crystal  symmetry  case  functional  ionization potential (IP) [eV]
(100)-oriented CdSb surface  Pbca, no. 61  12.8 Å film  vdW-DF-cx  4.54